First-principles data

| Compound | System | Method | Remark | Result | experiment |
|---|---|---|---|---|---|
| HfSnTeSSe$_2$ | isolated sheet | r²SCAN | doubtful | E$_{vac}$ − E$_F$ 5.68 eV | - |
| C40 tantalum disilicide | (0001) surface, 11.0 Å film | PET-MAD-S 1.6 (machine-learned potential) | - | surface energy γ 2.25 J/m2 | - |
| cobalt aluminide (CoAl) | slab cut parallel to the (001) plane, about 12 Å thick (on the ordered crystal's own axes), with Ag for the outermost Al | GGA-PBEsol | - | E$_{vac}$ − E$_F$ 4.62 eV | - |
| moissanite-6H (silicon carbide) | - | r²SCANh | - | theoretical maximum gap around the Fermi energy 3.018 eV; theoretical E$_{LUMO}$ − E$_{HOMO}$ 3.018 eV | band gap 3.0 eV (6H, 298 K) |